Simulation summary

crystal  space group  case  method  result
4H-silicon carbide  -  (Ga_Si–F_C) defect complex, 4H polytype, charge +2, C1 symmetry, atom: the defect's F, with 2 Si as neighbours  HSE06 at r²SCAN's lattice  single-atom (Einstein) wavenumber (stiffest axis, with all other atoms held) 299 cm-1
diamond cubic Si  Fd-3m  Al on Si's site next to C on Si's site, charge -1, C3v symmetry, atom: the defect's C, with 3 Si and 1 Al as neighbours  DFT-r2SCAN  single-atom (Einstein) wavenumber (stiffest axis, with all other atoms held) 585 cm-1; single-atom (Einstein) wavenumber (middle axis, with all other atoms held) 580 cm-1; single-atom (Einstein) wavenumber (softest axis, with all other atoms held) 543 cm-1